Calculated properties

- cesium palladium scandium chloride CsPdScCl6 (P312, No. 149): r²SCAN+rVV10 hull distance 77 meV/atom, energy of cohesion 3.78 eV atom⁻¹, ρ 2.93 g cm⁻³